Computed values

Compound; Space group; Case; measured; Functional; Remark; Result
δ′-NbN (10-10) surface; P6₃/mmc; 10.2 Å film; -; DFT-PBE; -; density of states within about 0.2 eV of the Fermi level 0.498 states/eV per atom
trigonal ScSbGe₂Se₅; P3m1; -; -; DFT-r2SCAN; doubtful: it includes the strain energy of another functional's geometry; energy of mixing from Sc2Ge2Se5 and Sb2Ge2Se5 in the P-3m1 structure -6.610 meV/atom
TiTa2Nb3N6; P3m1; Cl substituting for N (site 5 of 6), 16.7% Cl; -; DFT-PBEsol; -; density of states within about 0.4 eV of the Fermi level 0.356 states/eV per atom
hexagonal CrNbS₄; P-6m2; -; -; DFT-r2SCAN; doubtful: a missing or small moment may come from starting with too little spin, or none; density of states within about 0.4 eV of the Fermi level 0.469 states/eV per atom
Ti2O3; R-3c; (0001) surface, 11.5 Å film; -; DFT (LDA); -; surface energy 2.1 J/m2
TaNbB2; Amm2; -; -; DFT-PBEsol; -; "density of states within about 0.2 eV of the Fermi level 0.225 states/eV per atom; shear modulus (Hill average) 221.1 GPa; Young's modulus (Hill average) 529.8 GPa"
trigonal GaSb; P3m1; neutral Sb vacancy defect (Vac_Sb), 36-atom cell; -; DFT-r2SCAN; -; "mean outward shift of the defect site's first shell of neighbours -0.224 Å; largest shift of a host atom 0.563 Å"
NiSn; Pnma; (010) surface, 9.5 Å film; -; DFT (LDA); -; density of states within about 0.2 eV of the Fermi level 0.531 states/eV per atom
orthorhombic ordered Sn₀.₅Ge₀.₅S; Pmn2₁; Se replacing S (Se_S) (next to 3 Sn), 1 in 16; -; rev-vdW-DF2; -; "lattice constant a 3.860 Å; lattice constant b 10.93 Å; lattice constant c 4.348 Å; mean distance from the doped site to its 3 nearest neighbours 2.773 Å; change in volume per atom 0.745 %"
WMoN; I41md; -; -; DFT-PBEsol; -; density of states within about 0.2 eV of the Fermi level 0.627 states/eV per atom
rutile HfO₂ (001) surface; -; 8.1 Å film; -; DFT-PBEsol; doubtful: it includes the strain energy of another functional's geometry; surface energy 2.1 J/m2
body-centered cubic K; -; -; plasma energy = 3.94 eV (from optical plasma edge, core polarisation neglected); DFT-PBEsol; -; "density of states within about 0.4 eV of the Fermi level 0.752 states/eV per atom; Drude plasma energy (mean over directions) 4.248 eV; resistivity times mean free path, ρλ (mean over directions) 21.62 10⁻¹⁶ Ω m²"
HfZrO4; Pmmn; -; -; DFT-r2SCAN; -; theoretical band gap 4.8 eV
trigonal ZrSeTe; P3m1; -; -; DFT (LDA); -; "density of states within about 0.2 eV of the Fermi level 0.266 states/eV per atom; mean Fermi velocity 4.241 10⁵ m/s"
TaNbO5; Pm; Zr substituting for Ta, 1 in 4; -; revPBE; doubtful; substitution energy 0.6 eV
chalcopyrite MgSiN2; I-42d; -; MgSiN2 (Pna21): band gap = 5.6 eV (X-ray emission and absorption); GLLB-SC; -; theoretical band gap 6.5 eV